| Compound | System | Method | Remark | Result |
|---|---|---|---|---|
| Rh(EtCp) adsorbed on Rh(100) | - | rev-vdW-DF2 | this method missed its lab check | E$_{form}$ (ref. Rh(s), CH$_4$(g), H$_2$(g)) 5.30 eV |
| c-boron nitride | hydrogen interstitial defect paired with nitrogen-site sulfur ($\mathrm{H_{i}}$–$\mathrm{S_{N}}$), charge +1, spin 1/2, about Cs symmetry, nucleus: N with 4 B at 1.53 to 1.57 Å, 3.6 Å from the atom with the most spin, mean of 2 alike | HSE | this charge is never the stable one | PAW-sphere p spin population of the atom 0.006 electrons |
| bare Si(001)-2×1 | band of the antisymmetric C-H stretch of CH3 bonded to Ge (2 modes per cell) at the reacting site after the step GeH3CH3(g) → GeH2CH3* + H* (at the two atoms of one dimer (bare Si and bare Si)), lateral cell size 2.4 nm² | rev-vdW-DF2 | the product may have lower forms | average bond length for the stretching mode 1.101 angstrom |
| pristine β-Si$_3$N$_4$(0001) | band of the C-H stretch of CH3 bonded to two Si (the 2nd highest in wavenumber of 3 such; one mode per cell) at the reacting site after the step SiMe3(NMe2) → SiMe3* + NMe2*, lateral cell size 1.5 nm² | r2SCAN+rVV10 | such values missed their lab check in r2SCAN+rVV10; the product may have lower forms | ω$_{harm}$ 2998 cm^-1; Morse-estimated fundamental ν$_{01}$ 2785 cm^-1; harmonic frequency of the deuterated isotopologue (D replacing H) 2205 cm^-1 |
| Sn(CH$_3$)$_4$ + Zn(C$_2$H$_5$)$_2$ → Sn(C$_2$H$_5$)(CH$_3$)$_3$ + Zn(C$_2$H$_5$)(CH$_3$) (gas-phase ligand exchange) | - | CCSD(T)//ωB97X-D3(BJ) | not checked against measurements | Δ$_r$H(298 K) -8.0 kJ/mol |
| α-cristobalite SiO$_2$(101) with a single-silanol surface concentration of 4.9 × 10¹⁴ cm⁻² | reaction O-InMe2* + N2O → O-InMe(OMe)* + N2 (oxidant's insertion; following O-H* + InMe3 → O-InMe2* + CH4; the grafted In is bonded to one O and one OH of the surface), periodic cell with a 1.63 nm² cross section | transition-state theory on rev-vdW-DF2//r2SCAN+rVV10 | not checked against measurements | log10 of the gas-surface reaction rate per available site (s⁻¹) at a reactant partial pressure of 1 Torr and 100 °C -19.5; log10 of the gas-surface reaction rate per available site (s⁻¹) at a reactant partial pressure of 1 Torr and 200 °C -14.7; log10 of the gas-surface reaction rate per available site (s⁻¹) at a reactant partial pressure of 1 Torr and 300 °C -11.6; log10 of the gas-surface reaction rate per available site (s⁻¹) at a reactant partial pressure of 1 Torr and 400 °C -9.4; log10 of the rate constant (s⁻¹) for reaction from the adsorbed state at 100 °C -12.9; log10 of the rate constant (s⁻¹) for reaction from the adsorbed state at 200 °C -7.6 |
| gaseous Zr(C6H10NO)2(NEt2)2 (C6H10NO has SMILES CN=C(C)C=C(C)[O-]) | from the C2/c crystal, 2 f.u. per primitive cell | rev-vdW-DF2 | - | lowest harmonic frequency 27 cm^-1 |
| reaction Ni(iPr-amd)2* → Ni(iPr-amd)* + iPr-amd* on Al/Ni-terminated NiAl(110) precovered with 0.6 iPr-amd per nm² | 1.64 nm² cell, iPr-amd: N,N'-diisopropylacetamidinate | harmonic transition-state theory on RPBE//rev-vdW-DF2 | the layer rearranges into a higher form than its reference, and a lower one may exist; the barrier may be far too high, as the path may not begin at the reactant's lowest pose; the barrier may be far too high, as the top wasn't joined to the reactant; no saddle, as the path falls straight to the products; may be too fast, as any rise to the separated fragments isn't counted; the reactant is unbound in this method, so this means little | 200 °C forward rate constant, log10(k/s⁻¹) 0.3; 300 °C forward rate constant, log10(k/s⁻¹) 2.3; 400 °C forward rate constant, log10(k/s⁻¹) 3.8 |